Simulation summary

HfZrO4 (Pc), Ga on Hf's site next to a vacancy of O, on the O site with 2 Hf + 1 Zr neighbours at a mean 2.11 Å, net spin 1 μB at charge +2 and 0 μB at charge +1
functional: DD-r2SCAN
remark: the host also self-traps holes; from an extrapolated curve; such barriers missed their lab check, and real ones can be far lower
classical hole trapping barrier from configuration-coordinate potential energy curves, defect charge +1 before capture: 0.03 eV
hole capture barrier from Marcus theory (initial charge state +1): 0.04 eV

wurtzite gallium mononitride, substitutional Mg on the Ga site paired with substitutional Li on the Ga site, total magnetization (μB): 1 for q = -2, 0 for q = -3
functional: HSE06 hybrid DFT
remark: the pair isn't bound at some charges; such barriers missed their lab check, and real ones can be far lower
classical thermal barrier for electron capture from the 1D configuration-coordinate model, starting charge state -2: 0.06 eV
electron capture barrier from Marcus theory (initial charge state -2): 0.09 eV
hole capture barrier from Marcus theory (initial charge state -3): 0.53 eV

monoclinic hafnium(IV) oxide (P21/c), substitutional Si on the Hf site paired with substitutional C on the O site, O site with 4 Hf ligands, mean bond length 2.20 Å, net spin moment 1 μB when the charge is -1 and 0 μB when it is -2
functional: r2SCAN meta-GGA
remark: one charge is never the lowest (negative U); such barriers missed their lab check, and real ones can be far lower
classical thermal barrier for electron capture from the 1D configuration-coordinate model, starting charge state -1: 0.22 eV
electron capture barrier from Marcus theory (initial charge state -1): 0.21 eV

4H-SiC (P63mc), Mg on Si's site next to interstitial C, on the quasi-cubic site of Si, net spin 0 μB at charge 0 and 1 μB at charge -1
functional: DD-r2SCAN
remark: such barriers missed their lab check, and real ones can be far lower
classical hole trapping barrier from configuration-coordinate potential energy curves, defect charge -1 before capture: 1.96 eV
hole capture barrier from Marcus theory (initial charge state -1): 0.53 eV